DFT results

When Cu2ZnSnSe2S2 in #31 is calculated with DFT-PBEsol, the formation energy is -0.41 eV/atom.
We ran DFT-PBEsol on PdNi3Si4 in #38 (+1% biaxial strain in the (100) plane) and found that its volume is 12.1 Å³/atom.
When ZrCuSiP in P4/nmm is calculated with r2SCAN+rVV10, the formation energy is -0.81 eV/atom.
We ran DFT-PBEsol on B7N5P2 in I-4m2 (remark: doubtful) and found that its static dielectric constant is 10.1.